Computed values

## gaseous MoO2Cl2(NHMe2), name: dichloro(dimethylamine)dioxomolybdenum
ωB97X-D3(BJ) results
Hirshfeld charge on Mo: 0.84 e
Hirshfeld atomic charge of each O: -0.32 e
min. signed Hirshfeld charge on one Cl atom: -0.25 e
most positive chlorine Hirshfeld atomic charge: -0.22 e
Hirshfeld charge on the dimethylamine ligand: 0.27 e